Computed values

- Na4Cd3MoO8 [R-3m]: r2SCAN mean atomic volume 12.6 Å^3/atom
- PbMgSnBr6 [P42nm]: r2SCAN+rVV10 mean atomic volume 33.1 Å^3/atom
- KYb(C2O4)2·4H2O [C2/c]: r2SCAN+rVV10 mean atomic volume 10.6 Å^3/atom
- Sr2NiZnGa2 [Ibam]: r2SCAN mean atomic volume 23.5 Å^3/atom
- V12Ge3Sb [Pmmm]: r2SCAN mean atomic volume 13.7 Å^3/atom
- Ca2Rh4CuSb3 [P-4m2]: r2SCAN mean atomic volume 20.0 Å^3/atom
- C12H17N3O2S [Pc]: r2SCAN+rVV10 mean atomic volume 9.4 Å^3/atom
- Na2Ni7O14 [P-1]: r2SCAN+U mean atomic volume 11.6 Å^3/atom